Task: estimate the ωB97M-V/C-PCM//B3LYP-D4 result for the Si–H bond-breaking reaction in the aqueous acid hydrolysis of Si(OH)₃-H by H₃O⁺ (3 added explicit waters, c(etchant) = 1 mol/L, along the associative path) (remark: this method missed its lab check; in ωB97M-V/SMD it lies below a neighboring minimum, so is no barrier from that side; probably too high, as the hydronium must stay beside the bond).
Answer: Gibbs free energy of the first transition state (Si-O bond formation and H transfer) relative to the separated reactants at 25 °C 62.5 kJ/mol

Task: estimate the transition-state theory on r²SCAN+rVV10 result for the reaction Si2H5* + H* → SiH2* + SiH4(g) (elimination from an adsorbed fragment; the group's SiH3 leaves with the other site's H, and its Si atom bonds to that site) at the two atoms of one dimer (Ge-Si2H5 and Ge-H) on Ge(001)-(2×1):H surface, apart from the reacting sites (2.56 nm² simulation cell) (remark: not checked against measurements; a lower path may exist; a spin crossing wasn't calculated).
Answer: log₁₀ of the first-order rate constant for barrier crossing at 300 °C, in s⁻¹ -5.1, log₁₀ of the first-order rate constant for barrier crossing at 400 °C, in s⁻¹ -2.2 and log₁₀ of the first-order rate constant for barrier crossing at 500 °C, in s⁻¹ -0.1

Task: estimate the transition-state theory on r²SCAN+rVV10 result for the reaction Pt(MeCp)Me3 → C9H15Pt* + H* (dissociative adsorption) on Pt(111) with a quarter layer of O in fcc hollows (2×2) (1.07 nm² simulation cell) (remark: this method missed its lab check on barriers; its electronic state is in doubt).
Answer: log10 of the rate constant in s⁻¹ from the adsorbed state at 100 °C -0.4, log10 of the rate constant in s⁻¹ from the adsorbed state at 200 °C 2.4, log10 of the rate constant in s⁻¹ from the adsorbed state at 300 °C 4.2 and log10 of the rate constant in s⁻¹ from the adsorbed state at 400 °C 5.5

Task: estimate the CCSD(T)//ωB97X-D3(BJ) result for the gas-phase dissociative ionization e⁻ + ZnMe2(SMe2) → ZnMe2⁺ + Me2S + 2 e⁻ (remark: not checked against measurements).
Answer: 0 K thermochemical limit for the reaction 9.27 eV

Task: estimate the HSE06-D3(BJ)//r²SCAN+rVV10 result for the reaction AlCl3(g) → AlCl2* + Cl* (dissociative adsorption; AlCl2 goes to the N atom and Cl to the Al atom) at two bonded surface atoms (bare Al and bare N) on AlN(112̄0) (clean surface) (computational cell spanning 1.07 nm^2) (remark: its k-points omit Γ, so the gap may be too wide).
Answer: calculated pre-reaction bandgap of the thin slab with surface states included 4.75 eV, vacuum-aligned highest occupied eigenvalue of the initial slab -6.55 eV, E_LUMO − E_vac of the slab before reaction -1.80 eV and calculated gap between the highest occupied and lowest unoccupied levels of the thin slab bearing the adsorbed products (surface states included) 4.31 eV

Task: estimate the r²SCAN+rVV10//rev-vdW-DF2 result for the reaction SiH3N(CH3)2* → N(CH3)2* + SiH3* on Si-terminated IrSi(011) (axes b < a < c) precovered with 19.1 Ir per nm² (1.57 nm² cell) (remark: the same calculation in rev-vdW-DF2 missed its lab check on clean surfaces' barriers; only an estimate, as no saddle converged; a reactant or product has no intact minimum; the clean surface's value is doubtful; further bonds break past the saddle).
Answer: TS energy shift, covered minus clean surface, gas-referenced -0.26 eV

Task: estimate the RPBE ΔSCF on r²SCAN+rVV10 geometries result for a surface Ir atom (bonded to 9 Ir, and to Cl of the adsorbate; 1.2 Å below the adsorbate-free surface's top heavy atom; one of 3 alike) beside reacted SnCl4 (split into ClSn (on Ir) and 3 × Cl (on Ir)) on Ir(111)-(2×2) with 0.25 ML of O in fcc sites (adsorbed at an areal density of 0.98/nm²) (remark: its lab check passed, but had no case like this; other products may be lower).
Answer: binding energy of the Ir 4f7/2 photoemission line (zero at the Fermi level, calibrated using one measured line) 60.51 eV and Ir 4f7/2 relative binding energy (substrate line set to zero) -0.30 eV

Task: estimate the r²SCAN+rVV10 result for K at an interstitial site in stibnite Sb₂S₃ (space group Pnma, #62).
Answer: QTAIM charge of the K atom with the defect in the +1 charge state 0.75 e

Q: What does r2SCAN give for a Pd substitutional on Ti in tetragonal BaTiO₃ (space group P4mm, #99) (remark: the perfect host is probably unstable at 0 K)?
A: The nearest-neighbour Pd–O distance, charge state 0 is 2.00 angstrom, the Pd off-site displacement, q = 0 is 0.14 angstrom, the nearest-neighbour Pd–O distance, charge state -1 is 2.03 angstrom, the Pd off-site displacement, q = -1 is 0.10 angstrom, the nearest-neighbour Pd–O distance, charge state -2 is 2.15 angstrom and the Pd off-site displacement, q = -2 is 0.10 angstrom.

Q: What does r²SCAN ΔSCF on r²SCAN+rVV10 geometries give for a Sn atom (in C8H25N4Sn; bonded to 4 N, and to 2 O of the surface) of reacted Sn(NMe2)4 (turned into C8H25N4Sn (with H from the slab, on Hf and O)) on hydroxylated m-HfO₂(1̄11) with 2.3 terminal OH, 2.3 bridging OH and 2.3 H₂O per nm² (adsorbed at an areal density of 0.76/nm²) (remark: not checked against measurements; other products may be lower)?
A: The Sn 3d5/2 XPS shift relative to Sn bonded to 4 N in tetrakis(dimethylamido)tin vapor is -0.22 eV, the initial-state part of the Sn 3d5/2 shift (relative to Sn bonded to 4 N in gaseous Sn(NMe2)4) is 0.68 eV and the final-state (screening) part of the Sn 3d5/2 shift (relative to Sn bonded to 4 N in gaseous Sn(NMe2)4) is -0.90 eV.

Q: What does HSE06 ΔSCF on r²SCAN+rVV10 geometries give for a C atom (in C6H17HfN2O; bonded to 3 H and N; one of 2 alike) of the adsorbed product of the step O-Hf(NEtMe)3* + H2O → O-Hf(NEtMe)2(OH)* + HNEtMe (earlier: Hf(NEtMe)4 binds at O-H and loses NEtMe as HNEtMe) on a-Ta₂O₅ (4.7 OH/nm²) (adsorbed at an areal density of 0.79/nm²) (remark: not checked against measurements; one small patch, and a learned potential made the glass; the surface is metastable, as it has a lower form; the product may have lower forms)?
A: The C 1s CLS referenced to C bonded to 3 H and N in free Hf(NMeEt)4, average of 4 like atoms is -0.74 eV.

Task: estimate the r2SCAN result for CuAl2 (space group I4/mcm) (C16 structure, in shear on (110) along [001], other stresses relaxed) (remark: the structure may change to another form before the highest stress; past the first instability in r2SCAN).
Answer: minimum acoustic wave modulus ρv_min² (31.5% shear strain) 8.5 GPa

Q: What does r²SCAN ΔSCF on r²SCAN+rVV10 geometries give for a surface Ta atom (bonded to H and 10 Ta, and to Si of the adsorbate; 0.1 Å above the adsorbate-free surface's top heavy atom; Ta-Ta 2.85 to 3.37 Å, Ta-adsorbate Si 2.93 Å; one of 2 alike) beside reacted Si2H6 (split into H2Si2 (on Ta) and 4 × H (on Ta)) on clean Ta(110) surface (adsorbed at an areal density of 0.81/nm²) (remark: its lab check passed, but had no case like this; other products may be lower)?
A: The binding energy of the Ta 4f7/2 photoemission line (zero at the Fermi level, calibrated using one measured line) is 22.16 eV, the Ta 4f7/2 relative binding energy (substrate line set to zero) is 0.59 eV, the Ta 4f7/2 core-level shift excluding final-state screening, relative to the same line of the substrate is 0.68 eV and the ΔBE_final(Ta 4f7/2) vs. substrate peak is -0.09 eV.

Q: What does r2SCAN give for cubic BN (F-43m) doped with Si on 3.12% of the B sites (2.7×10²¹ cm⁻³) (periodic dopant array, charge state q = 0, cell fixed to the undoped r2SCAN lattice, local symmetry -43m) (remark: not checked against measurements)?
A: The average Si nearest-neighbor distance is 1.682 angstrom, the shift of Si away from its nominal lattice site is 0.00 angstrom and the average bond length of the replaced host atom before doping is 1.563 angstrom.

Task: estimate the r²SCAN+rVV10 result for the band of the rock of CH3 bonded to C (mixed with the twist of CH2 bonded to C and Si; one mode per cell) at the reacting site after the step N-H* + Si(nPr)(OMe)3 → N-Si(nPr)(OMe)2* + MeOH on β-phase Si₃N₄ (0001) surface with areal densities of 6.0 NH₂/nm² and 6.0 NH/nm² (slab model with a cell area of 1.5 nm²) (remark: the product may have lower forms).
Answer: portion of the band attributable to the stated motion 33 %

Q: What does rev-vdW-DF2 give for the Si₂H₆* → SiH₃SiH₂* + H* step on Si-terminated NbSi₂(101̄2) at a N(CH₃)₂ precoverage of 3.9 nm⁻² (periodic surface cell of 1.53 square nanometres) (remark: not checked against measurements; the layer rearranges into a higher form than its reference, and a lower one may exist; an adsorbed state may be short-lived; the surface itself rearranges)?
A: The ΔE_rxn (species adsorbed separately) is -0.99 eV.

Q: What does DD-PBE0 on HSE06 geometries give for a Cr substitutional on Si in sinoite (Si₂N₂O) (charge +1, spin 1/2, about C1 symmetry, nucleus: Si with 1 O at 1.61 Å and 3 N at 1.71 to 1.76 Å, 3.07 Å from the atom with the most spin) (remark: the isotropic part lacks core polarization)?
A: The ²⁹Si isotropic hf coupling (Axx + Ayy + Azz)/3 is -11.9 MHz and the b(²⁹Si) (A∥ = a + 2b) is -0.96 MHz.

Task: estimate the PBEsol result for the band of the O-H stretch of OH bonded to Si (one mode per cell) at the reacting site before the step In-O-H* + HfCl4 → In-O-HfCl3* + HCl (earlier: InMe3 binds at O-H and loses Me as CH4, then H2O replaces the grafted group's Me with OH, releasing CH4 (twice)) on (101)-oriented alpha-cristobalite SiO₂ with 4.9 Q3 Si-OH surface sites per nm² (slab model with a cell area of 1.6 nm²) (remark: not checked against measurements).
Answer: IR band intensity per simulation cell (electric field along the surface normal) 0.6 km/mol

Q: What does r2SCAN give for Rh on Ti's site in rutile TiO2 (space group P42/mnm) (net spin 2 μB at charge +1 and 1 μB at charge 0, in a metastable form at charge +1 and 0) (remark: depends on the cell's size; such values missed their lab check)?
A: The free-to-bound emission linewidth at 0 K (electron capture in charge state +1) is 0.45 eV.

Task: estimate the r²SCAN+rVV10//rev-vdW-DF2 result for the reaction Ti(HN(CH3)2)(N(CH3)2)2CpN* → Ti(N(CH3)2)2CpN* + HN(CH3)2* on N/Ti-terminated TiN(100) (remark: this method puts whole depositions too far uphill).
Answer: ΔE_rxn (species adsorbed separately) -1.37 eV

Q: What does r2SCAN give for Mg at the symmetric (112̄3)[11̄00] tilt GB in Ru (hcp) (areal solute density 1.21 atoms/nm²) (remark: this method missed its lab check)?
A: The minimum segregation energy over all sites, relative to the most stable bulk Ru site (negative if bound) is -1.29 eV.

Task: estimate the ωB97X-D3(BJ) result for the gas-phase ligand exchange Rh(MeCp)(chd) + AlCl3 → Rh(chd)Cl + Al(MeCp)Cl2 (chd: 1,3-cyclohexadiene).
Answer: change in entropy from reactants to products at 298 K and 1 bar 24.3 J/(mol K) and reaction zero-point energy change ΔE_ZPE -0.4 kJ/mol

Q: What does HSE06 on r²SCAN geometries give for a Ga atom (bonded to 4 O; 3.16 Å from the defect) at an O vacancy (charge +2; the missing O was bonded to 1 Ga and 3 Zn; nearest metals Zn at 2.5 Å, Zn at 2.7 Å, Zn at 2.8 Å, Zn at 2.9 Å and Ga at 3.0 Å) in a-GaZnO (Ga:Zn = 1:2) (remark: such values missed their lab check; a learned potential made the glass; includes a lasting rearrangement of the glass)?
A: The quadrupole interaction constant C_Q of the ⁷¹Ga nucleus is -9.0 MHz.

Task: estimate the PBEsol on rescaled r²SCAN geometries result for a free-standing (111) slab, 0.64 nm thick, of Nb₃Al (space group Pm3̄n, #223) (conduction along [101̄] at 300 K, 9 layers of atoms, each face ending in aluminum) (remark: not checked against measurements).
Answer: Sharvin conductance per unit width with EF shifted by -0.2 eV 3.53 G₀/nm, Sharvin conductance per unit width with EF shifted by -0.1 eV 3.45 G₀/nm, Sharvin conductance per unit width with EF shifted by +0.1 eV 2.59 G₀/nm and Sharvin conductance per unit width with EF shifted by +0.2 eV 2.28 G₀/nm

Task: estimate the rev-vdW-DF2 result for an ordered monolayer of the thiol C8H18S (R-SH → RS* + ½ H2, R = octyl) on bare θ-TaN(0001), Ta termination (5.38 × 10¹⁴ molecules/cm², 2 per cell) (remark: this kind of calculation missed its lab check; such changes were mostly too negative).
Answer: work function shift relative to the uncoated surface -2.44 eV

Q: What does r2SCAN give for an O atom (bonded to 3 In at 2.03 to 2.11 Å) in non-crystalline In–Ga–Zn oxide with [In]:[Ga]:[Zn] = 3:1:1 (undefected host, quenched structure no. 8) (remark: such values missed their lab check; a learned potential made the glass)?
A: The C_Q (e²qQ/h) of ¹⁷O is 5.24 MHz and the asymmetry parameter η of the electric field gradient tensor is 0.22.

Q: What does transition-state theory on ωB97M-V//r²SCAN+rVV10 give for the ligand transfer F* + SiBr4 → Br* + SiFBr3, which hands Br to a top Al atom (originally bonded to 3 O and 3 F) on F-terminated α-Al₂O₃(0001) (15.3 F/nm²) (in-plane supercell area: 1.37 nm2) (remark: r2SCAN+rVV10 missed its lab check on barriers; a higher saddle may lie on the way; a surface atom is also pulled from its site)?
A: The log10 of the rate per empty site in s⁻¹ for gas-phase reactant at 1 Torr crossing the barrier at 150 °C is -32.6, the log10 of the rate per empty site in s⁻¹ for gas-phase reactant at 1 Torr crossing the barrier at 250 °C is -26.1, the log10 of the rate per empty site in s⁻¹ for gas-phase reactant at 1 Torr crossing the barrier at 350 °C is -21.7, the log10 of the rate constant (s⁻¹) from the adsorbed state at 150 °C is -24.7, the log10 of the rate constant (s⁻¹) from the adsorbed state at 250 °C is -17.5 and the log10 of the rate constant (s⁻¹) from the adsorbed state at 350 °C is -12.6.

Task: estimate the r²SCAN+rVV10 result for the reaction Si-O + HCl → Si-Cl + H-O of one molecule with one Si-O bond in BSG dielectric containing four boron atoms per 15 silicon atoms (represented by Si₃₀B₈O₇₂) (reactant state with the molecule at the site, one scissile bond of 1.62 Å picked for a low-energy TS, attacked Si centre bearing 4 O, departing O bearing 2 Si at 127° to the scissile bond) (remark: the glass is a bond-switching model).
Answer: r(Si_attacked–O_leaving) 1.62 angstrom, Si–Cl distance (attacked atom to the molecule's Cl) 3.95 angstrom, distance d(Cl–H) between the molecule's Cl and the H being transferred 1.29 angstrom and distance between the leaving O and the transferred H 2.87 angstrom

Task: estimate the LAK ΔSCF on r²SCAN geometries result for a Ti atom (bonded to 1 O at 1.92 Å and 4 N at 2.00 to 2.29 Å; bonded to the added N; in the electrode's outer plane that the polarization points away from) at interstitial N (1.4 Å outside the electrode's outer plane that the polarization points away from) in a stack of orthorhombic Hf₀.₅Zr₀.₅O₂ slab between the (111) surfaces of two TiN electrodes, with a further 5.6 O atoms per square nanometre (remark: atoms' shifts narrowly missed their lab check; one small model of the interface; the oxide has a head-to-head domain wall; includes a wider rearrangement of the stack; atoms move off their sites).
Answer: Ti 2p3/2 CEBE (zero at EF, scale calibrated to one measured line) 454.85 eV and Ti 2p BE shift vs. the mean BE inside the defect-free electrode -0.17 eV

Task: estimate the r2SCAN result for Be on Ga's site next to a vacancy of As in zinc-blende GaAs (space group F-43m) (charge +2) (remark: such values missed their lab check, which had only other elements; one k-point can split like atoms by about 0.3 eV).
Answer: ΔEB(Ga 2p) relative to the perfect crystal (initial state, mean of 3 atoms 3.8 Å from the defect centre) 1.07 eV, ΔEB(Ga 2p) relative to the perfect crystal (initial state, mean of 6 atoms 4.1 Å from the defect centre) 0.39 eV and ΔEB(Ga 2p) relative to the perfect crystal (initial state, mean of 3 atoms 4.8 Å from the defect centre) 0.27 eV

Task: estimate the G0W0@ωB97X-D3(BJ)//ωB97X-D3(BJ) result for gaseous ReO(NH2) (name: amidooxorhenium) (remark: not checked against measurements).
Answer: negative of the energy of occupied level 7 relative to vacuum, counted from the highest, degenerate levels grouped 12.5 eV, negative of the energy of occupied level 8 relative to vacuum, counted from the highest, degenerate levels grouped 13.1 eV, negative of the energy of occupied level 9 relative to vacuum, counted from the highest, degenerate levels grouped 13.4 eV, negative of the energy of occupied level 10 relative to vacuum, counted from the highest, degenerate levels grouped 13.6 eV, negative of the energy of occupied level 11 relative to vacuum, counted from the highest, degenerate levels grouped 15.7 eV and negative of the energy of occupied level 12 relative to vacuum, counted from the highest, degenerate levels grouped 17.8 eV

Task: estimate the r²SCAN+rVV10 result for iPrOH adsorbed on hydroxylated β-Ga2O3(010), with 5.8 terminal OH and 5.8 bridging OH per nm² (molecular adsorption, coverage 0.73 nm⁻²) (remark: not checked against measurements).
Answer: binding energy to the surface (negative if bound) -1.19 eV